DFT results

| Formula | Symmetry | System | Method | Remark | Result |
|---|---|---|---|---|---|
| SbFeO2F2 | C2/c, no. 15 | substitutional Ge on the Sb site (Ge_Sb), substituted fraction x = 1/6 | DFT (r2SCAN) | doubtful | total spin moment per cell 0.023 μB; highest spin moment of any atom 4.084 μB |
| Ca2Zn7In | C222, no. 21 | substitutional Cd on the Zn site (Cd_Zn) (site 3 of 5), substituted fraction x = 1/21 | DFT (PBEsol) | - | energy of substitution -0.04 eV |
| Ti4NiZn(110) surface | P4/mmm, no. 123 | 8.4 Å slab | DFT (PBEsol) | - | electronic DOS in a window of about ±0.2 eV centered on the Fermi energy 1.075 states/eV per atom; near-EF spin polarization 7.59 %; highest spin moment of any atom 0.773 μB |
| NaLiBa2H6 | P4/mmm, no. 123 | neutral Na vacancy (V_Na), 40-atom supercell, referenced to the pure elements | DFT (r2SCAN) | - | formation energy 3.16 eV |
| CsKNaUCl6 | F-43m, no. 216 | - | DFT (PBEsol) | - | maximum phonon frequency at Γ (simulation cell) 283.4 cm-1; highest spin moment of any atom 2.617 μB |
| K2NaCrH6 | Fm-3m | (110) surface, 8.5 Å film | GAM | - | magnetization M 0.30 μ_B/atom |
| Mg2Hg3Zn2SbTe6 | P1, no. 1 | mid pair | DFT (r2SCAN) | - | calculated ε(lowest unoccupied) − ε(highest occupied) 0.000 eV |
| Ba3Ag2 | R-3 | Li substituting for Ag, 1 in 12 | hybrid DFT (HSE06) | - | energy of substitution 0.59 eV |
| Sc3Zn2Ga | P4/mmm, no. 123 | - | DFT (r2SCAN) | - | a-axis lattice constant 3.335 Å; lattice parameter c 9.982 Å |
| ZrCrAlC | P-6m2 | (11-20) surface, 4.6 Å film | DFT (PBEsol) | - | work function Φ 3.40 eV |
| SrPdGa2Si | C2, no. 5 | - | DFT (r2SCAN) | - | a-axis lattice constant 6.018 Å; b lattice parameter 10.70 Å; lattice parameter c 4.210 Å; ρ_calc 6.199 g cm⁻³; average nearest-neighbour interatomic distance 2.662 Å; average distance between Sr and its 16 nearest neighbours 3.341 Å |
| La2PdGa10 | - | thin film exposing the (101) face, roughly 13 angstroms thick, using the ordered phase's crystallographic axes | HSE12s | - | calculated band gap 0.00 eV |
| Lu3CuO6 | P-1, no. 2 | - | hybrid DFT (HSE06) | - | a-axis lattice constant 3.482 Å; b lattice parameter 5.334 Å; lattice parameter c 6.819 Å; ρ_calc 9.183 g cm⁻³; average nearest-neighbour interatomic distance 2.012 Å; average distance between Lu and its 6 nearest neighbours 2.259 Å |
| BaPdO3 | P63mc, no. 186 | - | mBEEF | - | electron effective mass 1.84 m₀ |
| Pt5Al | P-62m | (10-10) surface, 16.6 Å film | WC | - | work function Φ 5.30 eV |
| Mg2ZnS2Se(100) surface | Cmc21, no. 36 | 17.9 Å slab | DFT (r2SCAN) | - | ionisation energy 6.19 eV |
| MgCu6Al | P-6m2, no. 187 | neutral Al on the Cu site (Al_Cu) (site 1 of 2), supercell size: 24 atoms | DFT (PBEsol) | doubtful | electronic DOS in a window of about ±0.4 eV centered on the Fermi energy 0.323 states/eV per atom |
| Ti3Ta3Ge4 | C2, no. 5 | neutral Ti vacancy (V_Ti) (site 1 of 2), 30-atom supercell, referenced to the pure elements | DFT (LDA) | doubtful: it includes the strain energy of another functional's geometry | formation energy 3.39 eV |
| Pt2Cu4Al9 | R3, no. 146 | neutral Al vacancy (V_Al) (site 4 of 5), supercell size: 30 atoms | DFT (PBEsol) | - | electronic DOS in a window of about ±0.4 eV centered on the Fermi energy 0.211 states/eV per atom |
| Ca2RuCoSn4 | Pm, no. 6 | - | DFT (PBEsol) | - | average volume per atom 21.2 A^3/atom |
| Cd7ZnSeTe7 | R3m, no. 160 | neutral Te vacancy (V_Te) (site 6 of 7), 48-atom supercell, referenced to the pure elements | hybrid DFT (HSE06) | doubtful: it includes the strain energy of another functional's geometry | formation energy 2.81 eV |
| W3Ta3Al2 | Pmm2, no. 25 | - | hybrid DFT (HSE06) | - | heat of formation -0.13 eV atom⁻¹ |
| YCoGe2(100) surface | Cmcm, no. 63 | 4.1 Å slab | DFT (PBEsol) | - | electronic DOS in a window of about ±0.2 eV centered on the Fermi energy 0.679 states/eV per atom |
| CuInAl4O8 | F-43m, no. 216 | neutral Cu on the In site (Cu_In), supercell size: 56 atoms | DFT (r2SCAN) | - | total spin moment per cell 2 μB; highest spin moment of any atom 0.370 μB |